DFT results

Sc5Sb4S (I4/mmm), (110) face, 11.4 Å thin film / r2SCAN+SOC (remark: doubtful: it includes the strain energy of another functional's geometry) / surface energy γ: 0.48 J m-2
tin oxide (Sn2O3) (R-3), sheet, 1-layer / rVV10 / calculated electronic band gap: 2.75 eV
Sb2SSeTe (C2/m), sheet, 1-layer / rVV10 / E_vac − E_CBM: 4.83 eV
BaCu2Si (Pmmn), (010) surface, 13.1 Å film / r2SCAN+SOC / E_vac − E_F: 3.02 eV
Ta2PtS2Se4 (C2/m), sheet, 1-layer / rev-vdW-DF2 / calculated electronic band gap: 0.00 eV
MgHg4Se5 (I-4m2), (100) surface, 6.5 Å film / AM05 / valence band maximum below the vacuum level: 5.12 eV
pyrite-type GeN2, point defect Cd_Ge, 1 out of 8 / HSE06 hybrid DFT (remark: doubtful: it includes the strain energy of another functional's geometry) / energy of substitution: 4.84 eV
intermetallic K3Na3Bi2 (P3m1) / PET-OMat-S (machine-learned potential) / bulk modulus B_0: 13 GPa
Zr2GaN (R3m) / DFT (PBEsol) / average volume per atom: 15.8 Å³ per atom
intermetallic MgZrSn (P4/nmm), (100) face, 10.2 Å thin film / DFT-LDA / E_vac − E_F: 4.12 eV
intermetallic RuPt7Al8 (Pm-3m) / DFT-LDA (remark: doubtful) / mean density of states in a window of roughly ±0.4 eV centred on E_F: 0.398 states/eV per atom
Ba2Sr6Ca (C2/m) / PET-OMat-S (machine-learned potential) / average volume per atom: 55.5 Å³ per atom
scandium gallium antimonide (Sc10Ga3Sb3) (P-62m), point defect Ga_Sb^0, 32-atom cell, chemical potentials of the pure elements / HSE06 hybrid DFT (remark: doubtful: it includes the strain energy of another functional's geometry) / formation energy: 0.84 eV
intermetallic PtPdAl (Pnma), point defect Pt_Pd^0, cell size N_atoms = 24 / OFR2 / mean density of states in a window of roughly ±0.4 eV centred on E_F: 0.340 states/eV per atom
titanium oxide (Ti4O5) (I4/m), point defect H_O (4-fold site), 1 out of 20 / r2SCAN meta-GGA / energy of substitution: 5.65 eV
MoW3SSe7 (Pm), point defect V_W^0 (site 2 of 3), cell size N_atoms = 24 / DFT-LDA / calculated E_gap (HOMO-LUMO): 0.000 eV
intermetallic Hf3Zr3VBi2 (P31m), point defect Ti_Zr, 1 out of 9 / r2SCAN+SOC (remark: doubtful: it includes the strain energy of another functional's geometry) / energy of substitution: 0.58 eV
Co4GaSe8 (F-43m) / PET-OMat-S (machine-learned potential) (remark: without LO-TO splitting) / highest-frequency Γ mode without LO–TO splitting: 282 cm-1
VZrO4F (C2/m) / r2SCAN0 / calculated largest gap near E_F: 5.324 eV / calculated E_gap (HOMO-LUMO): 5.324 eV
MgSnIn4S8 (R3m), neutral S vacancy (next to 2 In, 1 Mg and 1 Sn), 28-atom cell, from the pure elements / PET-OMat-S (machine-learned potential) / formation energy: 1.49 eV
intermetallic YScAu2Ga2, (11-20) film, with a thickness of about 9 Å / rev-vdW-DF2 / mean density of states in a window of roughly ±0.2 eV centred on E_F: 0.631 states/eV per atom
barium iron tin oxide (Ba3Fe2SnO9) (P4/mmm), point defect Cr_Fe, 1 out of 4 / r2SCAN+rVV10 / total spin magnetic moment of the cell: 14 μ_B
Mo3W2S9Se, point defect V_S^0 (site 6 of 9) in a sheet, cell size N_atoms = 30 / HSE06 hybrid DFT / calculated largest gap near E_F: 1.575 eV / calculated E_gap (HOMO-LUMO): 1.575 eV
yttrium gold silicide (YAuSi) (P-62m), (10-10) face, 6.0 Å thin film / DFT-LDA (remark: doubtful: it includes the strain energy of another functional's geometry) / surface energy γ: 1.96 J m-2